| formula | case | method | r(C–H) (newly formed bond, product) [angstrom] |
|---|---|---|---|
| single-silanol-terminated (101) surface of α-cristobalite SiO₂ with a hydroxyl density of 4.9 nm⁻² | etch step (*CH2)Si(CH3)3 + HF(g) + H2O(g) → *CH3 + H2O(g) + SiF(CH3)3(g) (HF breaking the last Si-C back bond, with H2O as the proton's relay), simulation cell of 1.63 nm² | r²SCAN+rVV10 | 1.09 |